1. hexafluorobutadiene adsorbed on bare Cu(111), coverage 1.14 per nm², intact: r²SCAN+rVV10 surface distortion energy 0.15 eV, deformation energy of the adsorbate 2.80 eV, interaction energy between the distorted adsorbate and distorted surface -3.63 eV, Ec^nl contribution to E_ads -0.62 eV
2. EtCOOH adsorbed on hydroxylated anatase TiO2(001), with 4.7 terminal OH per nm², coverage 0.78 per nm², intact: r²SCAN+rVV10 (remark: the real surface's reconstruction is left out) surface distortion energy 1.37 eV, deformation energy of the adsorbate 0.64 eV, interaction energy between the distorted adsorbate and distorted surface -2.95 eV, Ec^nl contribution to E_ads -0.36 eV
3. adsorption structure of AsH3 on bare, non-hydroxylated m-HfO2(-111), coverage 0.76 per nm², intact: r²SCAN+rVV10 surface distortion energy 0.07 eV, deformation energy of the adsorbate 0.04 eV, interaction energy between the distorted adsorbate and distorted surface -0.75 eV, Ec^nl contribution to E_ads -0.20 eV, ZPE change on adsorption 0.06 eV, maximum adsorbate vibrational wavenumber (harmonic approximation) 2267 cm-1
4. MoO2Cl2/α-MoO3(010) (clean surface), coverage 0.77 per nm², intact: r²SCAN+rVV10 surface distortion energy 0.03 eV, deformation energy of the adsorbate 0.04 eV, interaction energy between the distorted adsorbate and distorted surface -0.59 eV, Ec^nl contribution to E_ads -0.33 eV, ZPE change on adsorption 0.02 eV, maximum adsorbate vibrational wavenumber (harmonic approximation) 1031 cm-1
5. BI3 on α-cristobalite SiO2(101) with 4.9 single silanols per nm², coverage 0.61 per nm², intact: r²SCAN+rVV10 surface distortion energy 0.71 eV, deformation energy of the adsorbate 1.00 eV, interaction energy between the distorted adsorbate and distorted surface -2.70 eV, Ec^nl contribution to E_ads -0.37 eV, ZPE change on adsorption 0.02 eV, maximum adsorbate vibrational wavenumber (harmonic approximation) 846 cm-1
6. SnI4 on the hydroxylated (0001) face of alpha-phase Al2O3 bearing 15.3 bridging OH nm⁻², coverage 0.73 per nm², intact: r²SCAN+rVV10 surface distortion energy 0.01 eV, deformation energy of the adsorbate 0.01 eV, interaction energy between the distorted adsorbate and distorted surface -0.70 eV, Ec^nl contribution to E_ads -0.45 eV, ZPE change on adsorption 0.01 eV, maximum adsorbate vibrational wavenumber (harmonic approximation) 217 cm-1
7. Sn(NMe2)4 adsorbed on bare Si(100), with buckled dimers (p(2×2)), coverage 0.85 per nm², intact: r²SCAN+rVV10 (remark: at best metastable, as a reacted form is lower in r2SCAN+rVV10) surface distortion energy 0.60 eV, deformation energy of the adsorbate 1.07 eV, interaction energy between the distorted adsorbate and distorted surface -3.67 eV, Ec^nl contribution to E_ads -0.77 eV
8. SF6 on the fully Si–H terminated 4H-SiC(0001) surface, coverage 1.02 per nm², intact: r²SCAN+rVV10 surface distortion energy 0.00 eV, deformation energy of the adsorbate 0.00 eV, interaction energy between the distorted adsorbate and distorted surface -0.17 eV, Ec^nl contribution to E_ads -0.15 eV
9. EtI adsorbed on bare Cu2O(111), coverage 0.81 per nm², intact: r²SCAN+rVV10 surface distortion energy 0.26 eV, deformation energy of the adsorbate 0.01 eV, interaction energy between the distorted adsorbate and distorted surface -1.59 eV, Ec^nl contribution to E_ads -0.35 eV
10. AlMe2Cl adsorbed on Mo(110), with half a layer of O in threefold hollows (2×1), coverage 0.89 per nm², intact: r²SCAN+rVV10 (remark: at best metastable, as a reacted form is lower in r2SCAN+rVV10) surface distortion energy 0.32 eV, deformation energy of the adsorbate 1.00 eV, interaction energy between the distorted adsorbate and distorted surface -3.43 eV, Ec^nl contribution to E_ads -0.49 eV
11. GaCl3/TiN(100) adsorption system with a bare substrate, coverage 0.86 per nm², intact: r²SCAN+rVV10 (remark: partly dissociated, with a bond stretched by over 18%; at best metastable, as a reacted form is lower in r2SCAN+rVV10) surface distortion energy 0.86 eV, deformation energy of the adsorbate 4.84 eV, interaction energy between the distorted adsorbate and distorted surface -8.95 eV, Ec^nl contribution to E_ads -0.53 eV, ZPE change on adsorption 0.00 eV, maximum adsorbate vibrational wavenumber (harmonic approximation) 316 cm-1
12. acetic acid adsorbed on hydroxylated wurtzite ZnO(0001), with 5.6 bridging OH per nm², coverage 0.92 per nm², intact: r²SCAN+rVV10 (remark: the slab has an unscreened polarization field; at best metastable, as a reacted form is lower in r2SCAN+rVV10; a bond of the surface opens) surface distortion energy 1.87 eV, deformation energy of the adsorbate 2.64 eV, interaction energy between the distorted adsorbate and distorted surface -5.83 eV, Ec^nl contribution to E_ads -0.27 eV
13. GaEt3 adsorbed on bare RuAl(110), coverage 1.00 per nm², intact: r²SCAN+rVV10 (remark: partly dissociated, with a bond stretched by over 18%; at best metastable, as a reacted form is lower in r2SCAN+rVV10) surface distortion energy 0.34 eV, deformation energy of the adsorbate 2.12 eV, interaction energy between the distorted adsorbate and distorted surface -4.88 eV, Ec^nl contribution to E_ads -0.79 eV
14. O adatom on clean InP(110), coverage 0.68 per nm²: r²SCAN+rVV10 surface distortion energy 0.13 eV, interaction energy between the distorted adsorbate and distorted surface -4.67 eV, Ec^nl contribution to E_ads -0.04 eV, ZPE change on adsorption 0.08 eV, maximum adsorbate vibrational wavenumber (harmonic approximation) 1098 cm-1
15. NF3 on the bare Ta-terminated θ-TaN(0001) surface, coverage 1.12 per nm², intact: r²SCAN+rVV10 (remark: the surface is metastable, as it has a lower form; at best metastable, as a reacted form is lower in r2SCAN+rVV10) surface distortion energy 0.04 eV, deformation energy of the adsorbate 0.02 eV, interaction energy between the distorted adsorbate and distorted surface -0.61 eV, Ec^nl contribution to E_ads -0.24 eV, ZPE change on adsorption 0.00 eV, maximum adsorbate vibrational wavenumber (harmonic approximation) 777 cm-1
16. BCl3 on F- and NH-terminated β-Si3N4(0001) (6.0 and 6.0 per nm², respectively), coverage 0.67 per nm², intact: r²SCAN+rVV10 surface distortion energy 0.00 eV, deformation energy of the adsorbate 0.00 eV, interaction energy between the distorted adsorbate and distorted surface -0.39 eV, Ec^nl contribution to E_ads -0.24 eV, ZPE change on adsorption 0.01 eV, maximum adsorbate vibrational wavenumber (harmonic approximation) 962 cm-1
17. W(NtBu)2(NMe2)2 adsorbed on hydroxylated bixbyite Y2O3(111), with 3.1 bridging OH per nm², coverage 0.52 per nm², intact: r²SCAN+rVV10 (remark: a bond of the surface opens) surface distortion energy 0.98 eV, deformation energy of the adsorbate 1.92 eV, interaction energy between the distorted adsorbate and distorted surface -5.03 eV, Ec^nl contribution to E_ads -1.07 eV
18. HCOOH adsorbate on dimerized Si0.5Ge0.5(100), 2×1 reconstruction, every dimer atom carrying exactly one Cl, coverage 0.82 per nm², intact: r²SCAN+rVV10 (remark: one random arrangement of the alloy) surface distortion energy 0.21 eV, deformation energy of the adsorbate 0.04 eV, interaction energy between the distorted adsorbate and distorted surface -0.71 eV, Ec^nl contribution to E_ads -0.23 eV, ZPE change on adsorption 0.04 eV, maximum adsorbate vibrational wavenumber (harmonic approximation) 3422 cm-1
19. ZrCp(NMe2)3 adsorbed on Ge(100)-(2×1), with one Cl on each dimer atom, coverage 0.78 per nm², intact: r²SCAN+rVV10 (remark: the gap nearly closes, so it's sensitive to the cell and method; at best metastable, as a reacted form is lower in r2SCAN+rVV10) surface distortion energy 0.01 eV, deformation energy of the adsorbate 0.03 eV, interaction energy between the distorted adsorbate and distorted surface -0.69 eV, Ec^nl contribution to E_ads -0.48 eV
20. pyrrole adsorbed on a free monolayer of MoS2, coverage 0.72 per nm², intact: r²SCAN+rVV10 surface distortion energy 0.00 eV, deformation energy of the adsorbate 0.00 eV, interaction energy between the distorted adsorbate and distorted surface -0.49 eV, Ec^nl contribution to E_ads -0.29 eV
21. trifluoroacetylacetone (enol) adsorbed on Ir(111), with a quarter layer of O in fcc hollows (2×2), coverage 0.98 per nm², intact: r²SCAN+rVV10 (remark: a bond of the surface opens) surface distortion energy 2.30 eV, deformation energy of the adsorbate 4.11 eV, interaction energy between the distorted adsorbate and distorted surface -8.44 eV, Ec^nl contribution to E_ads -0.80 eV
22. acetylacetone (enol) adsorbed on diamond(100)-(2×1), with one H on each dimer atom, coverage 0.99 per nm², intact: r²SCAN+rVV10 surface distortion energy 0.00 eV, deformation energy of the adsorbate 0.00 eV, interaction energy between the distorted adsorbate and distorted surface -0.49 eV, Ec^nl contribution to E_ads -0.37 eV
23. atomic O adsorbed on fluorinated monoclinic ZrO2(001), with 7.5 bridging F per nm², coverage 0.93 per nm²: r²SCAN+rVV10 surface distortion energy 1.49 eV, interaction energy between the distorted adsorbate and distorted surface -3.58 eV, Ec^nl contribution to E_ads -0.13 eV, ZPE change on adsorption 0.09 eV, maximum adsorbate vibrational wavenumber (harmonic approximation) 918 cm-1
24. AlMe3 adsorbed on bare rutile SnO2(110), coverage 0.78 per nm², intact: r²SCAN+rVV10 (remark: the gap nearly closes, so it's sensitive to the cell and method; at best metastable, as a reacted form is lower in r2SCAN+rVV10) surface distortion energy 0.37 eV, deformation energy of the adsorbate 0.65 eV, interaction energy between the distorted adsorbate and distorted surface -2.88 eV, Ec^nl contribution to E_ads -0.44 eV
25. Ti(NMe2)4 adsorbed on a free monolayer of WSe2, coverage 0.66 per nm², intact: r²SCAN+rVV10 surface distortion energy 0.00 eV, deformation energy of the adsorbate 0.05 eV, interaction energy between the distorted adsorbate and distorted surface -0.72 eV, Ec^nl contribution to E_ads -0.58 eV
26. WF6 adsorption on clean Ia-3 In2O3(111), coverage 0.56 per nm², intact: r²SCAN+rVV10 (remark: at best metastable, as a reacted form is lower in r2SCAN+rVV10) surface distortion energy 1.59 eV, deformation energy of the adsorbate 4.09 eV, interaction energy between the distorted adsorbate and distorted surface -7.72 eV, Ec^nl contribution to E_ads -0.42 eV
27. HBr adsorbed at the bare (010) face of β-Ga2O3, coverage 0.73 per nm², intact: r²SCAN+rVV10 (remark: the surface is metastable, as it has a lower form; at best metastable, as a reacted form is lower in r2SCAN+rVV10) surface distortion energy 0.11 eV, deformation energy of the adsorbate 0.00 eV, interaction energy between the distorted adsorbate and distorted surface -0.85 eV, Ec^nl contribution to E_ads -0.17 eV, ZPE change on adsorption 0.05 eV, maximum adsorbate vibrational wavenumber (harmonic approximation) 2541 cm-1
28. Sn(NMe2)4 adsorbed on bare NiSi(010), in the setting Pnma, whose b is the shortest axis, coverage 0.44 per nm², intact: r²SCAN+rVV10 (remark: the thin slab distorts; the surface is metastable, as it has a lower form; at best metastable, as a reacted form is lower in r2SCAN+rVV10) surface distortion energy 0.40 eV, deformation energy of the adsorbate 2.22 eV, interaction energy between the distorted adsorbate and distorted surface -5.35 eV, Ec^nl contribution to E_ads -1.04 eV
29. WF6 on amorphous InGaZnO4 with 6.9 OH/nm², coverage 0.86 per nm², intact: r²SCAN+rVV10 (remark: one small patch, and a learned potential made the glass; the surface is metastable, as it has a lower form; a bond of the surface opens) surface distortion energy 3.97 eV, deformation energy of the adsorbate 4.17 eV, interaction energy between the distorted adsorbate and distorted surface -10.34 eV, Ec^nl contribution to E_ads -0.40 eV